rev-vdW-DF2 run on solid Dy(C17H29)2(BH4) (C17H29 has SMILES CC(C)(C)c1cc(C(C)(C)C)[c-](C(C)(C)C)c1), C2/c phase, molecular solid, 2 formula units in each primitive cell finished: mean bond length ⟨d(Dy–C)⟩ = 2.680 angstrom, mean bond length ⟨d(Dy–B)⟩ = 2.656 angstrom, shortest nonbonded H...H distance between molecules = 2.02 angstrom, closest approach of boron and hydrogen atoms in different molecules = 2.81 angstrom, closest approach of carbon and hydrogen atoms in different molecules = 2.98 angstrom